Simulation summary

MoVTe2Se2 (space group P3m1), +1.5% biaxial strain in the (0001) plane / rev-vdW-DF2 / net spin moment: 0.13 μB/atom
FeMnSbO6 (space group P42nm) / PBE+U / net spin moment: 0.89 μB/atom
CrFeCuIn (space group P4mm) / PBEsol (remark: not the ground state) / net spin moment: 1.26 μB/atom
VZrTiS₆, 2D sheet / r²SCAN / net spin moment: 0.11 μB/atom